{"compound": "ordered In0.25Al0.75P", "space_group": "P-43m, no. 215", "system": "Pd-on-Al substitution, chemically ordered alloy", "method": "DFT (r2SCAN)", "remark": "this charge state isn't settled", "minimum Pd–P interatomic distance in charge state -1 [angstrom]": 2.39, "off-center distance of the Pd dopant, charge state -1 [angstrom]": 0.04}